First-principles data

formula	system	method	remark	result
CH3OH adsorbed on the Ru(0001) surface precovered with 11.8 × 10^14 F atoms/cm²	1.02 nm² cell	rev-vdW-DF2	-	net charge of the adsorbed species by Bader analysis 0.23 e; change in surface work function after adsorption -0.65 eV; wavenumber of the stiffest harmonic adsorbate mode 3091 cm⁻¹
Al(CH3)3 on Al-terminated Al3Ti(110) with a preadsorbed CH3CH(CH3)O density of 3.6 × 10¹⁴ cm⁻²	1.4 nm² cell	rev-vdW-DF2	an adsorbed state may be short-lived	net charge of the adsorbed species by Bader analysis -0.01 e; change in surface work function after adsorption 0.14 eV; wavenumber of the stiffest harmonic adsorbate mode 3009 cm⁻¹
MoI4 adsorbed on Mo(110) precovered with 10.7 CO per nm²	1.12 nm² cell	rev-vdW-DF2	an adsorbed state may be short-lived; it may split as it lands; a ligand has nearly left the adsorbed molecule	net charge of the adsorbed species by Bader analysis 0.74 e; change in surface work function after adsorption -1.05 eV; wavenumber of the stiffest harmonic adsorbate mode 272 cm⁻¹
CCHCHC(O)CCHCHC/Pt(111)	-	rev-vdW-DF2	-	net charge of the adsorbed species by Bader analysis -0.52 e; Δφ on adsorption at 1.29 nm² per adsorbate -0.42 eV; wavenumber of the stiffest harmonic adsorbate mode 3060 cm⁻¹
SiH2CH3 adsorbed on the Si-terminated (011) surface of MnP-type RhSi (axes b < a < c) with 12.6 Si per nm² adsorbed beforehand	1.58 nm² cell	rev-vdW-DF2	the search may have missed a lower arrangement of the layer	net charge of the adsorbed species by Bader analysis 0.16 e; change in surface work function after adsorption -0.16 eV; wavenumber of the stiffest harmonic adsorbate mode 3020 cm⁻¹
atomic Si adsorbed on Si-terminated IrSi(011) (axes b < a < c) precovered with 12.7 Si per nm²	1.57 nm² cell	rev-vdW-DF2	the surface itself rearranges	net charge of the adsorbed species by Bader analysis 0.09 e; change in surface work function after adsorption -0.10 eV; wavenumber of the stiffest harmonic adsorbate mode 314 cm⁻¹
CH3CH2I adsorbed on the (111) face of rhodium already covered with 1.9 cyclopentadienyl ligands per square nanometer	1.57 nm² cell	rev-vdW-DF2	-	net charge of the adsorbed species by Bader analysis 0.14 e; change in surface work function after adsorption -0.30 eV; wavenumber of the stiffest harmonic adsorbate mode 3037 cm⁻¹
CHNH2 adsorbed on the ZrAl3(110) surface, D0₂₃ structure, Al-terminated	-	rev-vdW-DF2	-	net charge of the adsorbed species by Bader analysis -1.37 e; Δφ on adsorption at 1.47 nm² per adsorbate -0.41 eV; wavenumber of the stiffest harmonic adsorbate mode 3350 cm⁻¹
HNMe2 adsorbed on AlN(10-10), with one NH2 on each top Al and one H on each top N	coverage 1.08 per nm², intact	r²SCAN+rVV10	-	net charge of the adsorbed species by Bader partitioning -0.02 e; adsorption-induced vacuum level shift -0.03 eV
CH3* on acac-precovered CoSi(100) (mixed Co–Si termination, 2.6 acac ligands/nm²)	1.56 nm² cell, acac: acetylacetonate	rev-vdW-DF2	-	net charge of the adsorbed species by Bader analysis -0.27 e; change in surface work function after adsorption 0.01 eV; wavenumber of the stiffest harmonic adsorbate mode 3077 cm⁻¹
CH3CHOH adsorbed on Ir(111) precovered with 1.9 (Cp) per nm²	1.61 nm² cell	rev-vdW-DF2	the layer has a lower arrangement that the search missed	net charge of the adsorbed species by Bader analysis -0.13 e; change in surface work function after adsorption -0.10 eV; wavenumber of the stiffest harmonic adsorbate mode 3379 cm⁻¹
CH2C(CH)CH2 adsorbed on Al-terminated Ni2Al3(10-11)	-	rev-vdW-DF2	-	net charge of the adsorbed species by Bader analysis -2.17 e; Δφ on adsorption at 1.21 nm² per adsorbate -0.05 eV; wavenumber of the stiffest harmonic adsorbate mode 3065 cm⁻¹